hydroxylated α-Al2O3(0001) (5.1 nm⁻² terminal OH, 5.1 nm⁻² bridging OH), etch step *Al + *OH + HCl(g) + H2O(g) → *Al-Cl + H2O(g) + H2O(g) (HCl turning OH into H2O, with H2O as the proton's relay), 1.37 nm² cell / r2SCAN+rVV10 (remark: the saddle covers only a later part of the step; charges from the smooth valence density) / Bader charge QB (reacting Al, TS): 2.48 e / Bader charge QB (reacting Cl, TS): -0.77 e